| Compound | Space group | Method | Formation enthalpy [eV per atom] |
|---|---|---|---|
| La5Bi4Sb | Immm | GGA-PBEsol | -1.10 |
| GeSiO4 | I41md | GGA-PBEsol | -2.28 |
| intermetallic TiCu₃Ni₂ | R3m, rhombohedral | SevenNet-l3i5 (machine-learned potential) | -0.14 |
| intermetallic Au₄In₃Sn₃ | P3m1, trigonal | GGA-PBEsol | -0.22 |